DFT results

* Ti3Co6Ni2Pt [C2/m, No. 12]: EAM (force field) B_0 157 GPa
* sodium hydroselenide [R-3m, No. 166]: DFT-PBEsol B_0 21 GPa
* Ba4SbAs [P4/mmm]: hybrid DFT (HSE06) B_0 27 GPa
* Al4NP2As [P-4m2, No. 115]: DFT-PBEsol B_0 98 GPa
* Mg3AuGa3Ge2 [P-62m]: DFT-PBEsol B_0 71 GPa
* BaAuZn2Sn [I4mm, No. 107]: PET-MAD-S 1.6 (machine-learned potential) B_0 57 GPa
* PtNiAgAl3 [P4mm, No. 99]: hybrid DFT (HSE06) B_0 142 GPa
* Ag2PbTe3 [Imm2, No. 44]: DFT-PBEsol B_0 43 GPa
* HgZn5Te6 [P3m1, No. 156]: PET-MAD-S 1.6+D3(BJ) (machine-learned potential) B_0 48 GPa
* Ga4AlAs2N3 [P1, No. 1]: DFT-PBEsol B_0 123 GPa
* MgCd2C3N6 [C2/m, No. 12]: DFT (r2SCAN) B_0 101 GPa
* CaPb3Ga4O10 [P1]: DFT-PBEsol B_0 116 GPa